Calculated properties

| crystal | symmetry | method | result |
|---|---|---|---|
| monoclinic Mg<sub>2</sub>Sr<sub>3</sub>BaP<sub>4</sub> | Cm | DFT-HSE06 | calculated minimum vertical band gap 2.070 eV |
| trigonal TiTlCsF<sub>6</sub> | P312 | DFT-HSE06 | calculated minimum vertical band gap 5.305 eV |
| orthorhombic BAl<sub>3</sub>P<sub>3</sub>Sb | Amm2 | DFT-HSE06 | calculated minimum vertical band gap 1.565 eV; orientationally averaged effective hole mass (harmonic average) 0.285 m0 |
| orthorhombic TiSi<sub>2</sub>C<sub>3</sub> | Pmm2 | TPSSh | calculated minimum vertical band gap 2.043 eV |